Q: What does MACE-MPA-0 (machine-learned potential) give for Ni2CoIrSi8 in R-3m, no. 166 (at 6 GPa)?
A: The volume is 13.4 Å³ per atom.

Q: What does PET-OMAD-S (machine-learned potential) give for Pt3Pd2In in Fddd?
A: The energy of formation is -0.30 eV per atom.

Task: estimate the r2SCAN+D3(BJ) result for Hf2S3Te in C2/m, no. 12 (+1% uniaxial strain along [010]).
Answer: calculated smallest direct gap 0.448 eV

Q: What does r2SCAN+SOC give for Si5Ge6C in Pm, no. 6 (at 6 GPa)?
A: The volume is 18.5 Å³ per atom.

Task: estimate the DFT (PBEsol) result for FeSbTe in P2_1/c, no. 14 (remark: doubtful).
Answer: mean electron mass 1.74 electron masses

Q: What does HSE06+D3 give for CO2-III in Cmce?
A: The bulk modulus is 6 GPa.
Experiment gives CO2 (Pa-3) a bulk modulus of 6.35 GPa (150 K, adiabatic).

Task: estimate the SevenNet-0 (machine-learned potential) result for NiV4 in Fmmm, no. 69.
Answer: energy of formation -0.05 eV per atom

Q: What does DFT (PBEsol) give for Tl3SeO4F in I4/mcm, no. 140?
A: The energy of formation is -0.98 eV per atom.

Q: What does HSE06+D3 give for CdI2-type SnSe2 (+0.75% biaxial strain in the (10-10) plane)?
A: The lattice constant c is 6.469 Å, the density is 5.611 g/cm³, the mean distance to the nearest neighbour is 2.695 Å, the shortest distance from Sn to its first shell of neighbours is 2.695 Å, the longest distance from Sn to its first shell of neighbours is 2.707 Å and the strain normal to the (10-10) plane is -0.228 %.
In the lab, unstrained SnSe2 (CdI2 type (C6), P-3m1) shows c = 6.137 Å. In the lab, unstrained SnSe2 (trigonal, P-3m1) shows a density of 6.01 g/cm³.

Q: What does rVV10 give for C5H7Br2N5 in Pnma, no. 62 (on the lattice of C5H7Cl2N5)?
A: The mean electron mass is 2.28 electron masses.

Q: What does PET-OMat-S (machine-learned potential) give for CdGeS2 in P4/mmm, no. 123 (on the lattice of MgGeS2)?
A: The bulk modulus is 91 GPa.

Task: estimate the HSE06 hybrid DFT result for Ba2H3Br in P-3m1, no. 164.
Answer: calculated band gap 3.12 eV

Task: estimate the DFT (PBEsol) result for MgRbAs in P4/nmm, no. 129.
Answer: hole mass (harmonic mean over directions) 0.591 m_e, shear modulus (Hill average) 17.48 GPa, Young's modulus (Hill average) 42.74 GPa, elastic constant C11 64.91 GPa and elastic constant C12 8.47 GPa

Q: What does SevenNet-l3i5+D3(BJ) (machine-learned potential) give for C16H15 in P-1, no. 2 (at 1 GPa) (remark: without LO-TO splitting)?
A: The top optical phonon is 3159 cm⁻¹.

Q: What does HSE12s give for ZrHf2SiO8 in P-42m, no. 111?
A: The calculated band gap is 5.95 eV.

Task: estimate the PBEsol+DMFT result for NiPt2Zr3Ge3 in P3m1, no. 156.
Answer: largest lasting moment of a d shell in the paramagnet 0.034 μB and largest instantaneous moment of a d shell 1.018 μB

Task: estimate the HSE06+D3(BJ) result for CaLiCl3 in Cmc2_1, no. 36.
Answer: calculated band gap 6.89 eV

Task: estimate the HSE06 hybrid DFT result for zinc-blende SiGe in F-43m, no. 216.
Answer: calculated band gap 1.12 eV
When Si0.5Ge0.5 (alloy, amorphous) is measured, the optical gap is 1.45 eV (film, hydrogenated a-Si,Ge:H, about 50 at.% Ge, glow discharge, Tauc plot).

Q: What does r2SCAN meta-GGA give for PbV5Ge6 in C222 (on the lattice of PbSi5Ge6)?
A: The net moment is 0.96 μB per atom.

Task: estimate the PET-OMat-S (machine-learned potential) result for Zn4CdS2Se3 in R3m, no. 160 (+2.4% biaxial strain in the (0001) plane).
Answer: volume 24.2 Å³ per atom

Task: estimate the optPBE-vdW result for Al3Co4Si in P4/mmm, no. 123.
Answer: energy of formation -0.56 eV per atom

Task: estimate the EV93 result for HgCaBaP2 in P1, no. 1 (P1 order with 64% unlike pairs).
Answer: mean electron mass 0.25 electron masses

Task: estimate the HSE06@PBE result for Mo4Te7Se in Cm, no. 8 (-3.6% biaxial strain in the (100) plane).
Answer: calculated smallest direct gap 1.149 eV

Task: estimate the TM result for Ni2VSi2 in I4/mmm, no. 139.
Answer: energy of formation -0.49 eV per atom

Task: estimate the r2SCAN meta-GGA result for Zn3CdSe3Te in R3m, no. 160.
Answer: hole mass (harmonic mean over directions) 0.277 m_e

Q: What does rVV10 give for AlBNSb in P3m1, no. 156?
A: The energy of formation is 0.12 eV per atom.

Task: estimate the WC result for LaRhPdSbAs in P4/nmm.
Answer: density of states within about 0.2 eV of the Fermi level 0.455 states/eV per atom

Q: What does PBEsol+U+SOC give for ULi2Te3 in C2/m, no. 12?
A: The calculated band gap is 0.00 eV.

Task: estimate the r2SCAN meta-GGA result for GaIr2Mn2Ti2Si in C222, no. 21 (spins parallel).
Answer: net moment 0.11 μB per atom

Task: estimate the DFT (PBEsol) result for InCuSe2 in R-3m, no. 166 (+1.5% biaxial strain in the (0001) plane).
Answer: density of states within about 0.2 eV of the Fermi level 0.513 states/eV per atom, mean Fermi velocity 4.768 10⁵ m/s, energy relative to the unstrained cell 3.431 meV/atom and mean in-plane stress, positive in tension 1.755 GPa

Q: What does DFT (PBEsol) give for AlCr in Fd-3m, no. 227 (+3% biaxial strain in the (110) plane, other dimensions held)?
A: The mean distance to the nearest neighbour is 2.556 Å, the shortest distance from Al to its first shell of neighbours is 2.580 Å and the longest distance from Al to its first shell of neighbours is 2.609 Å.

Q: What does PBEsol+SOC give for SnPt6Co in P4/mmm, no. 123?
A: The density of states within about 0.2 eV of the Fermi level is 1.062 states/eV per atom, the largest spin moment on one atom is 2.118 μB and the largest orbital moment on one atom, in size is 0.059 μB.